DFT results

compound & space group & system & observed & method & remark & result \\
\hline
rhombohedral ordered Ge$_{0.1}$Si$_{0.9}$ & R3m, #160 & - & - & PBEsol & doubtful: it includes the strain energy of another functional's geometry & formation energy 0.01 eV per atom \\
trigonal SnSi$_{2}$Ge$_{3}$ & P3m1, #156 & - & - & PBE & - & formation energy 0.09 eV per atom \\
hexagonal La$_{2}$AlAs$_{3}$ & P-6m2, #187 & - & - & r2SCAN & doubtful: it includes the strain energy of another functional's geometry & formation energy -1.03 eV per atom \\
anatase TiO2 & I41/amd & - & - & GFN1-xTB (tight binding) & - & energy relative to the Pbca structure 73.36 meV/atom \\
Zr3TiO8 & Amm2 & -1.5% uniaxial strain along [100] & - & optB88-vdW & doubtful & hole mass (harmonic mean over directions) 1.761 m_e \\
monoclinic ordered Ta$_{0.5}$Nb$_{0.5}$O$_{2}$ & P2$_{1}$/c, #14 & (010)-plane biaxial strain: -0.5% & - & r2SCAN & - & density of states within about 0.4 eV of the Fermi level 0.383 states/eV per atom; energy relative to the unstrained cell 0.474 meV/atom; mean in-plane stress, positive in tension -1.397 GPa \\
ruthenium metal & - & (10-10)-plane biaxial strain: +0.75% & unstrained Ru (hexagonal, P63/mmc): band gap 0 eV (a metal, no gap) & r2SCAN & - & theoretical band gap 0.00 eV \\
tetragonal Sc$_{2}$Si$_{3}$N$_{4}$O$_{3}$ & P-42$_{1}$m, #113 & - & - & PBE & - & formation energy -1.90 eV per atom \\